compound & space group & theory & result \\
\hline
orthorhombic K$_2$P$_3$ & Fmmm & r2SCAN+rVV10 & average volume of potassium atoms by Bader partitioning 22.2 Å³; average volume of phosphorus atoms by Bader partitioning 31.8 Å³ \\
BaCaMgGa & F-43m & r2SCAN meta-GGA & average volume of barium atoms by Bader partitioning 30.8 Å³; average volume of calcium atoms by Bader partitioning 18.0 Å³; average volume of magnesium atoms by Bader partitioning 34.7 Å³; average volume of gallium atoms by Bader partitioning 44.9 Å³ \\
monoclinic PbMnCl$_5$ & C2/c & r2SCAN+U+rVV10 & average volume of lead atoms by Bader partitioning 24.5 Å³; average volume of manganese atoms by Bader partitioning 9.7 Å³; average volume of chlorine atoms by Bader partitioning 29.2 Å³ \\
tetragonal Ba$_2$LaTi$_2$O$_7$ & I4/mmm & r2SCAN+U & average volume of barium atoms by Bader partitioning 23.0 Å³; average volume of lanthanum atoms by Bader partitioning 17.8 Å³; average volume of titanium atoms by Bader partitioning 7.1 Å³; average volume of oxygen atoms by Bader partitioning 13.0 Å³ \\
monoclinic Rb$_3$BiCl$_6$ & P2$_1$/c & r2SCAN+rVV10 & average volume of rubidium atoms by Bader partitioning 28.7 Å³; average volume of bismuth atoms by Bader partitioning 20.1 Å³; average volume of chlorine atoms by Bader partitioning 37.2 Å³ \\
tetragonal Ti$_2$FeGa & P4/mmm & r2SCAN meta-GGA & average volume of titanium atoms by Bader partitioning 10.9 Å³; average volume of iron atoms by Bader partitioning 17.1 Å³; average volume of gallium atoms by Bader partitioning 19.6 Å³ \\
tetragonal Zr$_8$Pt$_3$Ag & P4/mmm & r2SCAN meta-GGA & average volume of zirconium atoms by Bader partitioning 17.4 Å³; average volume of platinum atoms by Bader partitioning 25.2 Å³; average volume of silver atoms by Bader partitioning 24.5 Å³ \\
monoclinic La$_3$Cu$_4$Al$_2$ & C2/m & r2SCAN meta-GGA & average volume of lanthanum atoms by Bader partitioning 24.7 Å³; average volume of copper atoms by Bader partitioning 20.8 Å³; average volume of aluminum atoms by Bader partitioning 17.2 Å³ \\
orthorhombic Ba$_4$ZnGa$_3$ & Pmm2 & r2SCAN meta-GGA & average volume of barium atoms by Bader partitioning 34.3 Å³; average volume of zinc atoms by Bader partitioning 31.8 Å³; average volume of gallium atoms by Bader partitioning 35.9 Å³ \\
RbBiO2 & C2/c & r2SCAN meta-GGA & average volume of rubidium atoms by Bader partitioning 25.8 Å³; average volume of bismuth atoms by Bader partitioning 25.6 Å³; average volume of oxygen atoms by Bader partitioning 17.1 Å³ \\
orthorhombic Y$_5$Si$_3$N$_9$ & Cmce & r2SCAN meta-GGA & average volume of yttrium atoms by Bader partitioning 13.2 Å³; average volume of silicon atoms by Bader partitioning 3.0 Å³; average volume of nitrogen atoms by Bader partitioning 15.5 Å³ \\
trigonal CsLiTeI$_6$ & P312 & r2SCAN+rVV10 & average volume of cesium atoms by Bader partitioning 40.7 Å³; average volume of lithium atoms by Bader partitioning 4.0 Å³; average volume of tellurium atoms by Bader partitioning 23.2 Å³; average volume of iodine atoms by Bader partitioning 51.7 Å³ \\
tetragonal HfZr$_2$Rh & P4/mmm & r2SCAN meta-GGA & average volume of hafnium atoms by Bader partitioning 23.5 Å³; average volume of zirconium atoms by Bader partitioning 16.8 Å³; average volume of rhodium atoms by Bader partitioning 23.0 Å³ \\
VOF2 & Cc & r2SCAN+U & average volume of vanadium atoms by Bader partitioning 7.1 Å³; average volume of oxygen atoms by Bader partitioning 15.2 Å³; average volume of fluorine atoms by Bader partitioning 13.7 Å³ \\
monoclinic RbCrP$_2$Se$_2$S$_5$ & C2 & r2SCAN+rVV10 & average volume of rubidium atoms by Bader partitioning 28.5 Å³; average volume of chromium atoms by Bader partitioning 10.1 Å³; average volume of phosphorus atoms by Bader partitioning 11.5 Å³; average volume of selenium atoms by Bader partitioning 31.5 Å³; average volume of sulfur atoms by Bader partitioning 29.3 Å³ \\
LaVB4 & P6/mmm & r2SCAN meta-GGA & average volume of lanthanum atoms by Bader partitioning 18.2 Å³; average volume of vanadium atoms by Bader partitioning 8.3 Å³; average volume of boron atoms by Bader partitioning 9.0 Å³ \\
orthorhombic La$_3$Pt$_4$Zn$_4$ & Immm & r2SCAN meta-GGA & average volume of lanthanum atoms by Bader partitioning 20.7 Å³; average volume of platinum atoms by Bader partitioning 25.9 Å³; average volume of zinc atoms by Bader partitioning 14.7 Å³ \\
hexagonal CsGdO$_2$ & P6$_3$/mmc & r2SCAN meta-GGA & average volume of cesium atoms by Bader partitioning 29.1 Å³; average volume of gadolinium atoms by Bader partitioning 15.3 Å³; average volume of oxygen atoms by Bader partitioning 16.0 Å³ \\
tetragonal Sr$_5$Au$_4$Sn & P4/mmm & r2SCAN meta-GGA & average volume of strontium atoms by Bader partitioning 19.8 Å³; average volume of gold atoms by Bader partitioning 36.0 Å³; average volume of tin atoms by Bader partitioning 43.4 Å³ \\
monoclinic TlTi$_2$Cl$_6$ & C2/m & r2SCAN+U+rVV10 & average volume of thallium atoms by Bader partitioning 33.0 Å³; average volume of titanium atoms by Bader partitioning 10.4 Å³; average volume of chlorine atoms by Bader partitioning 30.3 Å³ \\
monoclinic Ta$_4$W$_5$Mo$_4$ & C2/m & r2SCAN meta-GGA & average volume of tantalum atoms by Bader partitioning 15.4 Å³; average volume of tungsten atoms by Bader partitioning 17.3 Å³; average volume of molybdenum atoms by Bader partitioning 16.1 Å³ \\
monoclinic Pd$_3$Pt$_2$Zn$_2$ & C2/m & r2SCAN meta-GGA & average volume of palladium atoms by Bader partitioning 15.1 Å³; average volume of platinum atoms by Bader partitioning 17.9 Å³; average volume of zinc atoms by Bader partitioning 10.5 Å³ \\
dittmarite-type KNiPO$_4$·H$_2$O & - & r2SCAN+U & average volume of potassium atoms by Bader partitioning 19.5 Å³; average volume of nickel atoms by Bader partitioning 8.9 Å³; average volume of hydrogen atoms by Bader partitioning 1.6 Å³; average volume of phosphorus atoms by Bader partitioning 2.8 Å³; average volume of oxygen atoms by Bader partitioning 14.6 Å³ \\
HgBeS2 & Cm & r2SCAN meta-GGA & average volume of mercury atoms by Bader partitioning 22.9 Å³; average volume of beryllium atoms by Bader partitioning 2.1 Å³; average volume of sulfur atoms by Bader partitioning 26.1 Å³ \\
orthorhombic C$_5$H$_5$NO$_2$ & P2$_1$2$_1$2$_1$ & r2SCAN+rVV10 & average volume of carbon atoms by Bader partitioning 9.4 Å³; average volume of hydrogen atoms by Bader partitioning 4.6 Å³; average volume of oxygen atoms by Bader partitioning 17.0 Å³; average volume of nitrogen atoms by Bader partitioning 14.0 Å³ \\
monoclinic Ag$_2$ZrSe$_2$S & C2/m & r2SCAN meta-GGA & average volume of silver atoms by Bader partitioning 21.1 Å³; average volume of zirconium atoms by Bader partitioning 13.5 Å³; average volume of selenium atoms by Bader partitioning 28.5 Å³; average volume of sulfur atoms by Bader partitioning 28.3 Å³ \\
trigonal Rh$_3$Zn$_2$Sn & P$\bar{3}$m1 & r2SCAN meta-GGA & average volume of rhodium atoms by Bader partitioning 16.8 Å³; average volume of zinc atoms by Bader partitioning 10.9 Å³; average volume of tin atoms by Bader partitioning 14.4 Å³ \\
triclinic C$_{12}$H$_{17}$NO$_3$ & P$\bar{1}$ & r2SCAN+rVV10 & average volume of carbon atoms by Bader partitioning 7.4 Å³; average volume of hydrogen atoms by Bader partitioning 6.0 Å³; average volume of oxygen atoms by Bader partitioning 16.6 Å³; average volume of nitrogen atoms by Bader partitioning 15.9 Å³ \\
rhombohedral CeEuP$_2$ & R$\bar{3}$m & r2SCAN+rVV10 & average volume of cerium atoms by Bader partitioning 20.0 Å³; average volume of europium atoms by Bader partitioning 19.5 Å³; average volume of phosphorus atoms by Bader partitioning 30.4 Å³ \\
orthorhombic CsCaPdF$_6$ & Imma & r2SCAN meta-GGA & average volume of cesium atoms by Bader partitioning 36.3 Å³; average volume of calcium atoms by Bader partitioning 12.1 Å³; average volume of palladium atoms by Bader partitioning 12.8 Å³; average volume of fluorine atoms by Bader partitioning 15.5 Å³ \\
brianite (Na$_2$CaMg(PO$_4$)$_2$) & - & r2SCAN meta-GGA & average volume of sodium atoms by Bader partitioning 8.0 Å³; average volume of calcium atoms by Bader partitioning 12.1 Å³; average volume of magnesium atoms by Bader partitioning 4.6 Å³; average volume of phosphorus atoms by Bader partitioning 2.7 Å³; average volume of oxygen atoms by Bader partitioning 14.9 Å³ \\
monoclinic In$_5$Ga$_2$Bi$_5$ & C2/m & r2SCAN+rVV10 & average volume of indium atoms by Bader partitioning 26.2 Å³; average volume of gallium atoms by Bader partitioning 21.8 Å³; average volume of bismuth atoms by Bader partitioning 33.5 Å³ \\